First-principles data

r²SCAN+rVV10 run on Ba2PtH4 (I4/mmm) finished: density = 6.60 g/cm³, energy above competing phases = 2 meV/atom, cohesive energy = 3.55 eV/atom
r²SCAN run on CuS3V (Pnma, no. 62) finished: density = 3.88 g/cm³, energy above competing phases = 81 meV/atom, cohesive energy = 4.21 eV/atom